{"formula": "Int-1 of aqueous Ta–O bond breaking in the Ta2O5 model cluster TaO(OH)2–OTaO(OH)2 by H2O2 (no O–O cleavage)", "case": "3 further explicit waters, etchant at 1 mol/L, a path on which the metal first binds the new group; at this point: with the bond whole and a new group other than water on the metal", "xc": "ωB97M-V/SMD//B3LYP-D4", "Wiberg bond order between the central Ta and the leaving O": 0.88}